First-principles data

oxygen vacancy with 2 incorporated hydrogen atoms near the interface of amorphous ZrO₂ on amorphous Al₂O₃, z = 0.1 Å into amorphous Al₂O₃, with z = 0 at interface 1 by HSE (remark: one site in one model; a metastable level; the passivant doesn't stay bonded at the defect; the defect moves or rebonds away from this site; a nearby site is lower; a lower state of another sort isn't counted; its depth differs with its charge; this method missed its lab check) → +3/+2 trap level above the valence band edge of amorphous ZrO₂ 2.82 eV